With DFT (r2SCAN), we obtain for Al₂RhLa in Cmcm, #63 a ρ of 5.94 g/cm3, an energy relative to competing phases of -11 meV/atom, a cohesive energy (E_coh) of 4.98 eV atom⁻¹ and a density of states at the Fermi energy of 0.52 per eV per atom.

With r2SCAN+rVV10, we obtain for Th2CdZnAs2N2 in P2/m a ρ of 8.58 g/cm3, an energy relative to competing phases of 25 meV/atom and a cohesive energy (E_coh) of 5.21 eV atom⁻¹.

With DFT (r2SCAN), we obtain for the (011) pseudobrookite-type TiGa₂O₅ surface (remark: may be polar) a surface energy γ of 1.44 J m⁻².

With DFT (PBEsol), we obtain for the (011) SnIrTi₆O surface in Pmn2₁, #31 a surface energy γ of 1.96 J m⁻².